Simulation summary

PBEsol on HSE06 geometries gives a nearest-neighbor V$_\text{N}$–S$_\text{N}$ pair in GaN (q = +1, S = 1/2, approximately C1 symmetry) a spin population summed over all Ga atoms of 0.61 electrons, a spin population summed over all N atoms of 0.39 electrons and a spin population summed over all S atoms of 0.00 electrons. r2SCAN on HSE06 geometries gives a nearest-neighbor Sn$_\text{Ga}$–Li$_\text{Zn}$ pair in InGaZnO$_{4}$ (P2/m) (row-ordered Ga/Zn, q = +1, S = 1/2, approximately C1 symmetry) a spin population summed over all Ga atoms of -0.02 electrons, a spin population summed over all In atoms of -0.01 electrons, a spin population summed over all Li atoms of 0.00 electrons, a spin population summed over all O atoms of 0.99 electrons, a spin population summed over all Sn atoms of 0.00 electrons and a spin population summed over all Zn atoms of 0.04 electrons.